Hg2Zn3S5 (Cm), neutral S vacancy (site 4 of 5), 30-atom cell, from the pure elements
functional: PBE
remark: doubtful: it includes the strain energy of another functional's geometry
defect formation enthalpy ΔHf: 1.65 eV

trigonal Ta2VC3 (P-3m1), neutral missing vanadium atom (Va_V), 24-site supercell, all Δμ = 0 relative to the elemental phases
functional: PBE
defect formation enthalpy ΔHf: 4.21 eV

orthorhombic MgInAlO4 (Imma), neutral Al-on-In antisite (AlIn), 28-site supercell, all Δμ = 0 relative to the elemental phases
functional: r2SCAN+D3(BJ)
remark: doubtful: it includes the strain energy of another functional's geometry
defect formation enthalpy ΔHf: -3.96 eV

fcc Pd, neutral H interstitial defect (H_i), 27-site supercell, all Δμ = 0 relative to the elemental phases
functional: r2SCAN+rVV10
remark: doubtful: it includes the strain energy of another functional's geometry
defect formation enthalpy ΔHf: -0.08 eV

monoclinic AlGa5As6 (Cm), neutral F interstitial defect (F_i), 36-site supercell, all Δμ = 0 relative to the elemental phases
functional: SevenNet-l3i5 (machine-learned potential)
defect formation enthalpy ΔHf: -2.50 eV

Cs3La3Si2I4 (Cc), neutral I vacancy (site 2 of 4), 24-atom cell, from the pure elements
functional: PBE
defect formation enthalpy ΔHf: 3.52 eV

Laves phase KBi2, neutral O interstitial defect (O_i), 24-atom supercell, Bi-rich conditions
functional: PBEsol
remark: doubtful: it includes the strain energy of another functional's geometry
defect formation enthalpy ΔHf: -1.19 eV

tetragonal MnS (I-4m2), neutral O interstitial defect (O_i), 32-atom supercell, Mn-rich conditions
functional: LDA
remark: doubtful: it includes the strain energy of another functional's geometry
defect formation enthalpy ΔHf: -2.16 eV

TaNb5N6 (Pmm2), neutral N vacancy (site 2 of 4), 24-atom cell, from the pure elements
functional: PBE
remark: doubtful: it includes the strain energy of another functional's geometry
defect formation enthalpy ΔHf: 4.39 eV

cubic TiP (Fm-3m), neutral missing P atom (VP), 32-atom supercell, P-rich conditions
functional: PBEsol
defect formation enthalpy ΔHf: 2.28 eV

RhGe (Pnma), neutral Rh-on-Ge antisite, 32-atom cell, Ge-rich
functional: PBEsol
defect formation enthalpy ΔHf: 4.23 eV

MgZnO2 (R-3m), neutral O vacancy (next to 6 Zn), 32-atom cell, from the pure elements
functional: PBE
defect formation enthalpy ΔHf: 4.02 eV

MoW2S6, neutral S-on-Mo antisite in a sheet, 36-atom cell, from the pure elements
functional: r²SCAN
defect formation enthalpy ΔHf: 6.55 eV

cubic V3Si, neutral Si-on-vanadium antisite (Si_V), 32-atom supercell, V-rich conditions
functional: r2SCAN+rVV10
remark: doubtful: it includes the strain energy of another functional's geometry
defect formation enthalpy ΔHf: 1.93 eV

trigonal Ge3Si5 (P3m1), neutral missing Ge atom (VGe) (site 2 of 3), 32-atom supercell, Si-rich conditions
functional: PBEsol
defect formation enthalpy ΔHf: 3.25 eV

cubic Ge3N4 (I-43d), neutral F interstitial defect (F_i), 28-atom supercell, Ge-rich conditions
functional: PBEsol
defect formation enthalpy ΔHf: 1.06 eV

Ru11Rh (Amm2), neutral Ru vacancy (site 8 of 8), 36-atom cell, Ru-rich
functional: PBEsol
defect formation enthalpy ΔHf: 3.22 eV

trigonal Al6N5P (P3m1), neutral missing N atom (VN) (site 5 of 5), 36-site supercell, all Δμ = 0 relative to the elemental phases
functional: PBEsol
defect formation enthalpy ΔHf: 5.78 eV

trigonal Sn3SeTe2 (P-3m1), neutral interstitial Te (Te_i), 24-site supercell, all Δμ = 0 relative to the elemental phases
functional: r²SCAN
defect formation enthalpy ΔHf: 2.52 eV

triclinic Ge2Si5 (P1), neutral missing Si atom (VSi) (site 4 of 10), 28-atom supercell, Ge-rich conditions
functional: PET-OMat-S (machine-learned potential)
defect formation enthalpy ΔHf: 2.76 eV

triclinic Bi3SbTe6 (P1), neutral missing Te atom (VTe) (site 2 of 6), 30-site supercell, all Δμ = 0 relative to the elemental phases
functional: LDA
remark: doubtful: it includes the strain energy of another functional's geometry
defect formation enthalpy ΔHf: 2.01 eV

trigonal Mg4CdZnO6 (P-3m1), neutral Zn-on-Cd antisite (ZnCd), 48-site supercell, all Δμ = 0 relative to the elemental phases
functional: PBE
remark: doubtful: it includes the strain energy of another functional's geometry
defect formation enthalpy ΔHf: -0.78 eV

orthorhombic In3P2As (Pmm2), neutral missing In atom (VIn) (site 1 of 4), 24-site supercell, all Δμ = 0 relative to the elemental phases
functional: r²SCAN
defect formation enthalpy ΔHf: 4.49 eV

monoclinic Ge7Si5 (Cm), neutral missing Si atom (VSi) (site 4 of 5), 36-atom supercell, Si-rich conditions
functional: LDA
remark: doubtful: it includes the strain energy of another functional's geometry
defect formation enthalpy ΔHf: 3.03 eV